DFT results

We ran r2SCAN on NdP5O14 (Pmna) and found that its mean Bader basin volume (Nd) is 16.1 Å³, its mean Bader basin volume (P) is 2.9 Å³ and its mean Bader basin volume (O) is 16.2 Å³. We ran r²SCAN+rVV10 on C6H16Br4CuN2 (#2) and found that its mean Bader basin volume (N) is 10.0 Å³, its mean Bader basin volume (H) is 5.5 Å³, its mean Bader basin volume (Cu) is 13.7 Å³, its mean Bader basin volume (C) is 8.3 Å³ and its mean Bader basin volume (Br) is 38.3 Å³. We ran r2SCAN on MnPt5Sb (P4/mmm) and found that its mean Bader basin volume (Mn) is 9.7 Å³, its mean Bader basin volume (Pt) is 18.3 Å³ and its mean Bader basin volume (Sb) is 16.8 Å³. We ran r2SCAN on InPt4Sc3 (#51) and found that its mean Bader basin volume (Sc) is 9.9 Å³, its mean Bader basin volume (Pt) is 23.9 Å³ and its mean Bader basin volume (In) is 16.1 Å³. When Ba2GeS5 (#8) is calculated with r²SCAN+rVV10, the mean Bader basin volume (Ba) is 27.1 Å³, the mean Bader basin volume (Ge) is 13.1 Å³ and the mean Bader basin volume (S) is 29.6 Å³. We ran r²SCAN+rVV10 on CdCsAsBr6 (#149) and found that its mean Bader basin volume (Cs) is 39.5 Å³, its mean Bader basin volume (Cd) is 16.9 Å³, its mean Bader basin volume (As) is 15.9 Å³ and its mean Bader basin volume (Br) is 38.4 Å³. When SnCe2At2 (#166) is calculated with r²SCAN+rVV10, the mean Bader basin volume (Ce) is 24.5 Å³, the mean Bader basin volume (Sn) is 44.8 Å³ and the mean Bader basin volume (At) is 54.1 Å³. When Sn2In8Mg (#123) is calculated with r2SCAN, the mean Bader basin volume (Mg) is 7.9 Å³, the mean Bader basin volume (In) is 29.0 Å³ and the mean Bader basin volume (Sn) is 28.8 Å³.